Formula	Space group	System	Theory	Anharmonic linewidth/frequency (heat-capacity-weighted, %)
LiFePO4	Pnma	at 300 K	r2SCAN+U	3.7
Sr$_{2}$PtH$_{6}$	Cmce	at 300 kelvin	r2SCAN meta-GGA	2.9
AgAlSi$_{3}$O$_{8}$	P-1	at 300 kelvin	r2SCAN meta-GGA	4.0
Ba$_{2}$N$_{2}$F	C2/c	at 300 kelvin	r2SCAN meta-GGA	2.7
salesite (Cu(IO$_{3}$)(OH))	-	at 300 kelvin	r2SCAN+rVV10	1.8
scheelite-type NaTcO$_{4}$	-	at 300 kelvin	r2SCAN meta-GGA	5.6
NbO(PO$_{4}$)	Pna2$_{1}$	at 300 kelvin	r2SCAN meta-GGA	5.8
U2(C2O4)F6·2H2O	C2/c	at 300 K	r2SCAN+U	3.7
KV(HPO$_{3}$)$_{2}$	Cmc2$_{1}$	at 300 kelvin	r2SCAN+U	4.7
Ba$_{2}$Mn(PO$_{4}$)$_{2}$	P2$_{1}$/c	at 300 kelvin	r2SCAN+U	4.9
SrNi$_{2}$(AsO$_{4}$)$_{2}$	R-3	at 300 kelvin	r2SCAN+U	3.7